{"compound": "perovskite-phase SrTiO3 with 2 aluminum substituted for titanium and 1 oxygen vacancy for every 8 formula units", "system": "lowest arrangement found, stress-free, space group Amm2, pseudocubic axes a ≤ b ≤ c", "method": "DFT (LDA)", "remark": "not checked against measurements; omits the quantum motion that keeps real SrTiO3 non-polar; includes local shifts around the defects", "avg. Ti polar shift ∥ a [Å]": 0.007, "mean Ti polar displacement along the b axis [Å]": 0.007, "average Ti polar off-centering along c [Å]": 0.000}